Computed values

Q: What does HISS give for W_Ga near the interface of an a-SiO2 layer on a-InGaZnO4 (model #2) (4.0 Å into the amorphous InGaZnO4 from interface 1) (remark: one site in one model; shallow levels aren't counted; includes a wider rearrangement of the stack)?
A: The q for E_VBM ≤ EF ≤ E_CBM in a-InGaZnO4 is 3 e.